Computed values

r2SCAN ΔSCF on r2SCAN+rVV10 geometries predicts that an O atom (bonded to H and C) of intact adsorbed acetic acid on bare α-Al2O3(0001) (coverage 0.73 per nm²) (remark: at best metastable, as a reacted form is lower; less sure, as electrons probably drifted into a level that the hole pulls down) has a core-level O 1s binding energy (from the vacuum level of the adsorbate-free surface, calibrated to one measured line) of 540.92 eV, a core-level O 1s binding-energy shift (relative to the substrate's own line) of 5.59 eV and a final-state (screening) part of the O 1s shift (relative to the substrate's own line) of 1.21 eV.
r2SCAN ΔSCF on r2SCAN+rVV10 geometries predicts that a surface O atom (bonded to H and Si, and to Ga of the adsorbate; donating an H bond to O; 0.1 Å below the adsorbate-free surface's top heavy atom) beside intact adsorbed GaCl3 on amorphous SiO2 with 4.1 OH per nm² (coverage 0.69 per nm²) (remark: its lab check passed, but had no case like this; one small patch, and a learned potential made the glass; the surface is metastable, as it has a lower form) has a core-level O 1s binding energy (from the vacuum level of the adsorbate-free surface, calibrated to one measured line) of 539.02 eV, a core-level O 1s binding-energy shift (relative to the substrate's own line) of 0.81 eV, an initial-state part of the O 1s shift (relative to the substrate's own line) of 0.84 eV and a final-state (screening) part of the O 1s shift (relative to the substrate's own line) of -0.03 eV.
r2SCAN ΔSCF on r2SCAN+rVV10 geometries predicts that an O atom (bonded to C, and to Hf of the surface) of intact adsorbed tBuCOOH on HfO2(-111) (monoclinic, hydroxylated, 2.3 terminal OH nm⁻² + 2.3 bridging OH nm⁻²) (adsorbate coverage of 0.76 per nm²) (remark: its lab check passed, but had no case like this; at best metastable, as a reacted form is lower) has a core-level O 1s binding energy (from the vacuum level of the adsorbate-free surface, calibrated to one measured line) of 537.28 eV, a core-level O 1s binding-energy shift (relative to the substrate's own line) of 2.08 eV, an initial-state part of the O 1s shift (relative to the substrate's own line) of 0.95 eV and a final-state (screening) part of the O 1s shift (relative to the substrate's own line) of 1.13 eV.